Calculated properties

rhombohedral ordered Mg0.5Hg0.5Te in R3m, neutral mercury self-interstitial (Hg_i), 28-atom cell, from the pure elements by PET-OMat-S+D3(BJ) (machine-learned potential) => defect formation enthalpy ΔHf 1.0 eV
tetragonal HfC in I4/mmm, neutral missing hafnium atom (VHf), under +0.5% of biaxial strain in the (001) plane, 32-atom cell, Hf-rich by vdW-DF-cx (remark: doubtful: it includes the strain energy of another functional's geometry) => defect formation enthalpy ΔHf 9.5 eV
tetragonal SrTiO3 in I4/mcm, neutral Ti vacancy, 40-atom cell, from the pure elements by PBEsol => defect formation enthalpy ΔHf 15.2 eV
rhombohedral Al2BaB2O7 in R32, neutral missing oxygen atom (VO) (2-fold site), 48-atom cell, from the pure elements by MACE-MPA-0 (machine-learned potential) => defect formation enthalpy ΔHf 5.8 eV
Hf2N2S in Immm, neutral N interstitial, 25-atom cell, from the pure elements by PBEsol (remark: doubtful) => defect formation enthalpy ΔHf 2.2 eV
rhombohedral Sb in R-3m, neutral Sb vacancy, under -2% of biaxial strain in the (0001) plane, 32-atom cell, from the pure elements by MACE-MPA-0 (machine-learned potential) (remark: doubtful: it relaxed to a cell whose proportions differ from the given one's by over 8%) => defect formation enthalpy ΔHf 1.1 eV; vs experiment: Sb (rhombohedral, R-3m): vacancy formation energy = 1.4 eV
triclinic Ga2InAl5P6As2 in P1, neutral missing phosphorus atom (VP) (site 3 of 6), 32-atom cell, from the pure elements by r2SCAN => defect formation enthalpy ΔHf 4.4 eV
fcc Ir in Fm-3m, neutral iridium self-interstitial (Ir_i), 27-atom cell, from the pure elements by GFN1-xTB (tight binding) => defect formation enthalpy ΔHf 5.0 eV
AlBP2 in R3m, neutral B vacancy, 28-atom cell, from the pure elements by PBEsol => defect formation enthalpy ΔHf 0.8 eV
tetragonal PbMgO2 in P4mm, neutral missing magnesium atom (VMg) (site 3 of 3), 24-atom cell, from the pure elements by vdW-DF-cx (remark: doubtful: it includes the strain energy of another functional's geometry) => defect formation enthalpy ΔHf 7.2 eV
chromite (Cr2FeO4), neutral missing iron atom (VFe), 28-atom cell, from the pure elements by PBEsol => defect formation enthalpy ΔHf -0.2 eV
trigonal Hf3S5Se in P3m1, neutral missing selenium atom (VSe), 36-atom cell, from the pure elements by LDA (remark: doubtful: it includes the strain energy of another functional's geometry) => defect formation enthalpy ΔHf 3.7 eV
CrZn3As2Cl2 in Cmm2, neutral As-on-Zn antisite (site 1 of 2), 32-atom cell, from the pure elements by PBEsol => defect formation enthalpy ΔHf 1.4 eV
monoclinic Ag3KSe2 in C2/m, neutral missing silver atom (VAg) (next to 6 Ag and 3 Se), 36-atom cell, from the pure elements by rSCAN (remark: doubtful: it includes the strain energy of another functional's geometry) => defect formation enthalpy ΔHf 0.7 eV
tetragonal ordered Hf0.25Zr0.75O2 in I-42m, neutral missing zirconium atom (VZr) (site 2 of 2), 24-atom cell, from the pure elements by PET-OMat-S (machine-learned potential) => defect formation enthalpy ΔHf 16.0 eV
trigonal LuYLa2O6 in P3m1, neutral missing oxygen atom (VO) (next to 3 La and 1 Y), 30-atom cell, from the pure elements by PBEsol => defect formation enthalpy ΔHf 6.7 eV